First-principles data

[DFT-r2SCAN] O vacancy with added H and F near the interface of HfO2/SiO2 on Si0.75Ge0.25(001) strained to Si, 0.1 Å deep in amorphous SiO2, taking interface 1, its contact with the top (001) face of Si0.75Ge0.25, as the origin (remark: one site in one model; this method missed its lab check): length of the Si-H bond, charge 0 = 1.487 angstrom, harmonic Si-H stretching-mode wavenumber (q = 0) = 2157 1/cm, anharmonic ν(Si-H), q = 0 = 2075 1/cm, harmonic Si-D stretching-mode wavenumber in the 0 charge state = 1552 1/cm, anharmonic Si-D stretching frequency, charge state 0 = 1509 1/cm